Simulation summary

Calculations on CoAgAl2 in P4/mmm (-1% uniaxial strain along [001]) with MACE-MPA-0 (machine-learned potential) yield an energy relative to the unstrained cell of 0.258 meV/atom and a uniaxial stress, positive in tension of -0.610 GPa.
With PET-OMat-S (machine-learned potential), we obtain for In5PAs2Sb2 in Cm (-2.4% biaxial strain in the (010) plane) an energy relative to the unstrained cell of 10.38 meV/atom and a mean in-plane stress, positive in tension of -2.215 GPa.
With GGA-PBEsol, we obtain for AlBN2 in P3m1 (-1.5% equibiaxial strain in (0001)) an energy relative to the unstrained cell of 6.740 meV/atom and a mean in-plane stress, positive in tension of -8.899 GPa.
With r2SCAN+D3(BJ), we obtain for S4Se2Sn2Ti in P3m1 (+4.5% shear deformation between [1-100] and [0001]) an energy relative to the unstrained cell of 1.589 meV/atom and a shear stress of 0.514 GPa.
Calculations on Al2Cu in P-3m1 (+1.5% uniaxial strain along [1-100], other dimensions held) with PET-MAD-S 1.6 (machine-learned potential) yield an energy relative to the unstrained cell of 1.427 meV/atom and a uniaxial stress, positive in tension of 2.103 GPa.
With SevenNet-l3i5 (machine-learned potential), we obtain for Ba3TaTi2O9 in P4/mmm (+1.12% shear strain between [100] and [001]) an energy relative to the unstrained cell of 0.479 meV/atom and a shear stress of 1.011 GPa.
With GGA-PBEsol, we obtain for BaO6PbSn2 in P4/mmm (+3.6% shear deformation between [100] and [001]) an energy relative to the unstrained cell of 4.761 meV/atom and a shear stress of 3.066 GPa.
Calculations on Au2CuSn3 in Cm (-3% equibiaxial strain in (010), other strain components zero) with GGA-PBEsol yield an energy relative to the unstrained cell of 27.04 meV/atom and a mean in-plane stress, positive in tension of -7.320 GPa.
Calculations on ordered Ta0.6Nb0.4C in C2/m (+2% equibiaxial strain in (001)) with MACE-MPA-0 (machine-learned potential) yield an energy relative to the unstrained cell of 18.92 meV/atom and a mean in-plane stress, positive in tension of 12.92 GPa.
Calculations on ordered Na0.5Li0.5BaAs in P-62m (+1.5% equibiaxial strain in (10-10)) with CHGNet 0.3.0 (machine-learned potential) yield an energy relative to the unstrained cell of 1.021 meV/atom and a mean in-plane stress, positive in tension of 0.341 GPa.
With SevenNet-l3i5 (machine-learned potential), we obtain for Si11Sn in Cm (-1.5% equibiaxial strain in (001)) an energy relative to the unstrained cell of 4.027 meV/atom and a mean in-plane stress, positive in tension of -2.011 GPa.
Calculations on willemite-II N4Si3 in I-43d (-1.5% equibiaxial strain in (110)) with GFN1-xTB (tight binding) yield an energy relative to the unstrained cell of 6.065 meV/atom and a mean in-plane stress, positive in tension of -6.320 GPa.
Calculations on C3HfTa2 in P-3m1 (-3.6% equibiaxial strain in (0001)) with SevenNet-0 (machine-learned potential) yield an energy relative to the unstrained cell of 38.36 meV/atom and a mean in-plane stress, positive in tension of -14.97 GPa.
With MACE-MPA-0 (machine-learned potential), we obtain for IrO4Ti in Cmmm (uniaxial strain ε = +1% along [001]) an energy relative to the unstrained cell of 0.751 meV/atom and a uniaxial stress, positive in tension of 2.263 GPa.
With DFT-LDA, we obtain for AsCdHgI in R3m (-3% equibiaxial strain in (0001), other strain components zero) an energy relative to the unstrained cell of 23.22 meV/atom and a mean in-plane stress, positive in tension of -4.162 GPa.
With GGA-PBEsol, we obtain for tetragonal BaO3Ti (uniaxial strain ε = +1% along [100]) an energy relative to the unstrained cell of 0.892 meV/atom and a uniaxial stress, positive in tension of 2.271 GPa.
Calculations on ordered In0.5Ga0.5Sb in P3m1 (uniaxial strain ε = -2.4% along [11-20]) with MACE-MPA-0 (machine-learned potential) yield an energy relative to the unstrained cell of 3.480 meV/atom and a uniaxial stress, positive in tension of -1.413 GPa.
Calculations on ordered NiGe0.125Si0.875 in Pm (+4.5% strain along [100], no Poisson relaxation) with GGA-PBEsol (remark: doubtful) yield an energy relative to the unstrained cell of 20.59 meV/atom.
With RPBE, we obtain for ordered Mg0.5Zn0.5Te in P3m1 (+1.5% equibiaxial strain in (11-20)) an energy relative to the unstrained cell of 2.866 meV/atom and a mean in-plane stress, positive in tension of 0.940 GPa.
Calculations on GeN2OSi in Cm (-0.5% equibiaxial strain in (001)) with GGA-PBEsol yield an energy relative to the unstrained cell of 0.655 meV/atom and a mean in-plane stress, positive in tension of -1.377 GPa.
With PET-OMat-S (machine-learned potential), we obtain for CoGePtSi in Pm (-1.5% equibiaxial strain in (001)) an energy relative to the unstrained cell of 5.665 meV/atom and a mean in-plane stress, positive in tension of -4.254 GPa.
With MEAM (force field), we obtain for Co3Fe2Ni3 in Pmmm (+1.5% equibiaxial strain in (001)) an energy relative to the unstrained cell of 3.700 meV/atom and a mean in-plane stress, positive in tension of 3.377 GPa.
Calculations on cubic BAs in F-43m (+3.38% shear strain between [001] and [110]) with TPSS yield an energy relative to the unstrained cell of 7.185 meV/atom and a shear stress of 4.897 GPa.
With PET-MAD-S 1.6 (machine-learned potential), we obtain for InMg10Tl in C2 (-1.2% equibiaxial strain in (001)) an energy relative to the unstrained cell of 1.404 meV/atom and a mean in-plane stress, positive in tension of -0.819 GPa.
With PET-OMat-S (machine-learned potential), we obtain for a 2D form of ordered CrI0.5Br2.5 (both in-plane lattice constants changed by -2%) an energy relative to the unstrained cell of 4.586 meV/atom and a mean in-plane stress, positive in tension of -0.825 N/m.
With PET-MAD-S 1.6 (machine-learned potential), we obtain for C3Nb2Ta in P-6m2 (+2.4% equibiaxial strain in (0001)) an energy relative to the unstrained cell of 25.72 meV/atom and a mean in-plane stress, positive in tension of 12.10 GPa.
With MACE-MPA-0 (machine-learned potential), we obtain for ZrV2H4 in I41/a (+3.6% biaxial strain in the (110) plane) an energy relative to the unstrained cell of 17.48 meV/atom and a mean in-plane stress, positive in tension of 8.815 GPa.
Calculations on CoFe2Mn in P2/m (-1% equibiaxial strain in (001)) with PET-OMat-S (machine-learned potential) yield an energy relative to the unstrained cell of 1.941 meV/atom and a mean in-plane stress, positive in tension of -2.863 GPa.
Calculations on N2NbZr in P-6m2 (uniaxial strain ε = +3% along [11-20]) with PET-OMat-S (machine-learned potential) yield an energy relative to the unstrained cell of 12.46 meV/atom and a uniaxial stress, positive in tension of 11.54 GPa.
Calculations on ordered Ba0.5Sr0.5RuO3 in Fm-3m (-1% equibiaxial strain in (111)) with SevenNet-0 (machine-learned potential) yield an energy relative to the unstrained cell of 1.988 meV/atom and a mean in-plane stress, positive in tension of -2.466 GPa.
Calculations on BaHf2O6Pb in P4/mmm (-3% equibiaxial strain in (001), other strain components zero) with SevenNet-l3i5 (machine-learned potential) yield an energy relative to the unstrained cell of 36.19 meV/atom and a mean in-plane stress, positive in tension of -14.41 GPa.
Calculations on In5AlN6 in R3 (-1.2% biaxial strain in the (0001) plane) with PET-OMAD-S (machine-learned potential) yield an energy relative to the unstrained cell of 3.667 meV/atom and a mean in-plane stress, positive in tension of -3.385 GPa.